{"formula": "Sr2Zn3Ga4Si", "sg": "P-4m2, #115", "xc": "WC", "electronic density of states near the Fermi level (within about 0.4 eV) [states/eV per atom]": 0.325}
{"formula": "Ti2CoPd", "sg": "P4/mmm", "case": "Nb substituting for Ti, 1 in 16", "xc": "r²SCAN", "electronic density of states near the Fermi level (within about 0.4 eV) [states/eV per atom]": 0.871, "spin polarisation of the electronic states near the Fermi level [%]": 18.73, "M_tot per cell [μ_B]": 6.297, "maximum site-projected spin moment [μ_B]": 1.400}
{"formula": "Zr4V3Fe3W2", "sg": "R-3m", "xc": "r²SCAN", "electronic density of states near the Fermi level (within about 0.4 eV) [states/eV per atom]": 1.000, "spin polarisation of the electronic states near the Fermi level [%]": 13.04, "maximum site-projected spin moment [μ_B]": 2.447}
{"formula": "Y2ScIrGa3SnGe", "sg": "Pm, #6", "xc": "r²SCAN", "electronic density of states near the Fermi level (within about 0.4 eV) [states/eV per atom]": 0.303, "Voigt–Reuss–Hill shear modulus [GPa]": 58.96, "modulus of elasticity (Hill average) [GPa]": 146.1, "mixing energy relative to Y2ScIrGa3Ge2 and Y2ScIrGa3Sn2 in the Amm2 structure [meV atom⁻¹]": 9.367, "Poisson's ratio νH in the Hill approximation": 0.239, "aggregate compressional wave velocity VP [km/s]": 4.770}
{"formula": "TaW7", "sg": "P-4m2, #115", "case": "neutral tungsten vacancy (V_W) (site 3 of 3), 32-atom cell", "xc": "PBEsol", "electronic density of states near the Fermi level (within about 0.4 eV) [states/eV per atom]": 0.598}
{"formula": "Heusler DyPd2In", "xc": "OFR2", "electronic density of states near the Fermi level (within about 0.4 eV) [states/eV per atom]": 1.488, "spin polarisation of the electronic states near the Fermi level [%]": -66.02, "maximum site-projected spin moment [μ_B]": 4.612}
{"formula": "Pd9NiSn2", "sg": "P4/mmm, #123", "case": "lead replacing tin (Pb_Sn), 1 in 4", "xc": "rev-vdW-DF2", "electronic density of states near the Fermi level (within about 0.4 eV) [states/eV per atom]": 1.072, "spin polarisation of the electronic states near the Fermi level [%]": -3.37}
{"formula": "Hf2Ta2AlC3", "sg": "P63/mmc, #194", "case": "gallium replacing aluminum (Ga_Al), 12.5% Ga", "xc": "MGGAC", "electronic density of states near the Fermi level (within about 0.4 eV) [states/eV per atom]": 0.245}
{"formula": "Cr23C6", "sg": "Fm-3m, #225", "case": "beryllium replacing chromium (Be_Cr) (12-fold site), 1 in 23", "xc": "HSE06", "electronic density of states near the Fermi level (within about 0.4 eV) [states/eV per atom]": 0.448}
{"formula": "TaV2W3", "sg": "P4/mmm, #123", "case": "rhenium replacing tungsten (Re_W) (next to 8 V and 6 W), 1 in 12", "xc": "AM05", "electronic density of states near the Fermi level (within about 0.4 eV) [states/eV per atom]": 0.756}
{"formula": "La3YPt8", "sg": "Cm, #8", "case": "barium replacing lanthanum (Ba_La) (next to 4 La and 12 Pt), 1 in 9", "xc": "r²SCAN", "remark": "doubtful: the average over energy may be far from the value at the Fermi level itself, and can even change the other way", "electronic density of states near the Fermi level (within about 0.4 eV) [states/eV per atom]": 0.465}
{"formula": "MoSi", "sg": "P4/nmm, #129", "case": "neutral silicon vacancy (V_Si), 32-atom cell", "xc": "HISS", "electronic density of states near the Fermi level (within about 0.4 eV) [states/eV per atom]": 0.284}